Task: estimate the DFT-LDA result for Zr2CN (R-3m, rhombohedral) (+2% biaxial strain in the (0001) plane).
Answer: DOS within ~0.2 eV of EF 0.262 states/eV per atom and mean carrier speed at the Fermi energy 7.926 10⁵ m/s

Task: estimate the DFT (PBE) result for a sheet of PdTa2S4Se2 (+0.5% biaxial strain in its plane).
Answer: DOS within ~0.2 eV of EF 0.134 states/eV per atom, energy difference ΔE with respect to the unstrained lattice 0.429 meV per atom and average in-plane stress (tensile positive) 0.562 N/m

Task: estimate the DFT-LDA result for WC-type NbN (+3% biaxial strain in the (0001) plane).
Answer: DOS within ~0.2 eV of EF 0.150 states/eV per atom

Q: What does DFT-LDA give for cubic ZrP?
A: The DOS within ~0.2 eV of EF is 0.443 states/eV per atom and the mean carrier speed at the Fermi energy is 8.046 10⁵ m/s.

Q: What does PBE+D4 give for LiAgB2 (P-6m2, hexagonal) (at 6 GPa)?
A: The DOS within ~0.2 eV of EF is 0.147 states/eV per atom.

Task: estimate the revPBE result for IrPt3Ge2Si2 (Pm, monoclinic).
Answer: DOS within ~0.2 eV of EF 0.280 states/eV per atom

Q: What does rev-vdW-DF2 give for ZrPdSe4 (P2/m) (+1.2% uniaxial strain along [001])?
A: The DOS within ~0.2 eV of EF is 0.296 states/eV per atom, the energy difference ΔE with respect to the unstrained lattice is 0.403 meV per atom and the axial stress under uniaxial loading (tensile positive) is 0.600 GPa.

Task: estimate the DFT (PBE) result for ZrTi2TaSi4 (Pmmm, orthorhombic) (at 16 GPa).
Answer: DOS within ~0.2 eV of EF 0.499 states/eV per atom